Simulation summary

r2SCAN meta-GGA predicts that an N vacancy plus F close to the interface between Si3N4 and a polar face of GaN (1.2 Å into amorphous Si3N4 from interface 1 (Ga face, (0001), of GaN)) (remark: one site in one model; not checked against measurements) has a binding energy (positive if bound) relative to interstitial F 4.7 Å into the amorphous Si3N4 (Fermi level at the VBM of GaN) of 4.14 eV, a binding energy (positive if bound) relative to interstitial F 4.7 Å into the amorphous Si3N4 (Fermi level at mid-gap of GaN) of 2.27 eV and a binding energy (positive if bound) relative to interstitial F 4.7 Å into the amorphous Si3N4 (Fermi level at the CBM of GaN) of 0.93 eV.

HSE06 hybrid DFT gives a two-Si-coordinated N dangling bond with extra F near the interface of Si3N4 and the polar faces of Al0.25Ga0.75N (4.6 Å into amorphous Si3N4 from interface 2 (N face, (000-1), of Al0.25Ga0.75N)) (remark: one site in one model; the site was built around H, so may be tight; a lower structure may be missing; the passivant doesn't stay bonded at the defect; the defect moves or rebonds away from this site; not checked against measurements) a binding energy (positive if bound) relative to interstitial F 4.7 Å into the amorphous Si3N4 (Fermi level at the CBM of Al0.25Ga0.75N) of -1.75 eV.